1. hexagonal Fr3V2Br9 in P6_3/mmc, #194: r²SCAN+U+rVV10 vibrational free energy (50 K) 18 meV/atom, vibrational free energy (100 K) 9 meV/atom, vibrational free energy (200 K) -24 meV/atom, vibrational free energy (298 K) -68 meV/atom, vibrational free energy (600 K) -247 meV/atom, vibrational free energy (1000 K) -544 meV/atom
2. monoclinic Rb2Sc2InTe6 in C2/m, #12: r²SCAN+rVV10 volume 36.1 Å³/atom
3. tetragonal Cs2CdBr2Cl2 in I4/mmm, #139: r²SCAN+rVV10 mean phonon frequency (Cs) 56 cm-1, mean phonon frequency (Cd) 103 cm-1, mean phonon frequency (Br) 82 cm-1, mean phonon frequency (Cl) 144 cm-1
4. tetragonal Hf2TiPd4Sb4 in I-42m, #121: r²SCAN (remark: signs depend on the cell's orientation) Pockels coefficient (r41) 1.17 pm/V, Pockels coefficient (r63) 1.12 pm/V
5. C15 SrPt2: r²SCAN highest phonon frequency 190 cm-1, mean phonon frequency 111 cm-1, Debye temperature of the mean phonon frequency 213 K, widest phonon gap 0 cm-1, zero point energy 20.7 meV/atom, isochoric specific heat at 298 K 0.153 J/(g K)
6. triclinic SrCaAl2Si2N6 in P1, #1: r²SCAN vibrational free energy (50 K) 90 meV/atom, vibrational free energy (100 K) 89 meV/atom, vibrational free energy (200 K) 83 meV/atom, vibrational free energy (298 K) 72 meV/atom, vibrational free energy (600 K) 5 meV/atom, vibrational free energy (1000 K) -135 meV/atom
7. rhombohedral CsRb4K3I8 in R-3m, #166: r²SCAN+rVV10 nearest neighbours (Rb–I) 3.55 Å, nearest neighbours (K–I) 3.57 Å, nearest neighbours (Cs–I) 3.70 Å
8. orthorhombic DyPdGa in Pnma, #62: r²SCAN plasma energy 3.9 eV, root mean square Fermi speed 0.47 ×10⁶ m/s, states of both spins at Fermi level 0.52 per eV per atom, electron phonon coupling lambda 0.55, transport electron phonon coupling 0.56, phonon energy below which half of the transport coupling lies 9.6 meV